When the etch step (*O)2SiCl2 + HCl(g) + H2O(g) → (*O)SiCl3 + *OH + H2O(g) (HCl breaking the Si-O back bond, with H2O as the proton's relay) on α-quartz SiO2(0001) slab at a geminal hydroxyl coverage of 9.7 OH/nm² (1.44 nm² surface cell) is calculated with r2SCAN+rVV10, the r(Si–Cl) (newly formed bond, product) is 2.04 Å and the r(O–H) (newly formed bond, product) is 0.97 Å.